DFT results

r2SCAN gives an Al-on-Ge substitution in YPdZnGe2 [I-4m2] (1 in 10) a substitution energy of -0.21 eV.
PET-OMat-S (machine-learned potential) predicts that a Ge-on-Ga substitution in BaZn3Ga4 [P4/mmm] (1 in 16) has a substitution energy of 0.07 eV.
PET-MAD-S 1.6 (machine-learned potential) predicts that an As-on-Si substitution (site 3 of 9) in Sn7Si9 [Cm] (1 in 27) has a substitution energy of -0.18 eV.
LDA gives a Li-on-Cu substitution (4-fold site) in Cu5ZnO8 [I-4m2] (1 in 10) (remark: doubtful: it includes the strain energy of another functional's geometry) a substitution energy of -1.86 eV.
PET-OMat-S (machine-learned potential) predicts that Ta substituting for Hf in HfIrRhSn [I-4m2] (1 in 8) has a substitution energy of 1.38 eV.
HSE06 gives a W-on-Sn substitution in L12 Pt3Sn (1 in 8) (remark: doubtful) a substitution energy of 1.50 eV.
r2SCAN gives Ge substituting for Fe (next to 8 Fe) in Fe11Si5 [Pm-3m] (1 in 22) (remark: doubtful: it includes the strain energy of another functional's geometry) a substitution energy of 0.76 eV.
r2SCAN+D3(BJ) predicts that a Nb-on-S substitution in SO3 [P21/c] (1 in 8) has a substitution energy of -3.17 eV.
HSE06 gives a Pb-on-Na substitution (7-fold site) in Na2PdS2 [Cmc21] (1 in 12) (remark: doubtful: it includes the strain energy of another functional's geometry) a substitution energy of 2.38 eV.
PBEsol gives Si substituting for Ge in Fe2Co5Ge [Pbam] (1 in 4) a substitution energy of -0.89 eV.
PBEsol predicts that Ag substituting for Ir (14-fold site) in Sc2Ir5P2 [P4/mmm] (1 in 20) has a substitution energy of 0.40 eV.
HSE06 gives Se substituting for P (5-fold site) in Ca2Ni4ZnP3 [C222] (1 in 9) (remark: doubtful: it includes the strain energy of another functional's geometry) a substitution energy of -0.29 eV.